Calculated properties

Within r²SCAN+rVV10, SrSe3 (space group P-42_1m, tetragonal) is found to have an effective mass of electrons of 0.73 m_e.